Formula; Space group; System; Functional; Remark; Result
CoCp2 adsorbed on fluorinated rutile TiO2(110), with 5.2 terminal F and 5.2 bridging F per nm²; -; molecularly adsorbed at 0.87 per nm²; HSE06-D3//r²SCAN+rVV10; "not checked against measurements; a self-trapped state could be lower; the gap nearly closes, so it's sensitive to the cell and method; depends on the slab's thickness; the surface is metastable, as it has a lower form"; E_ads (negative for stable adsorption) -2.29 eV
titanium monosilicide; Pnma; Li_i; RPBE on r²SCAN geometries; not checked against measurements; solution energy of Li relative to bulk Li 2.68 eV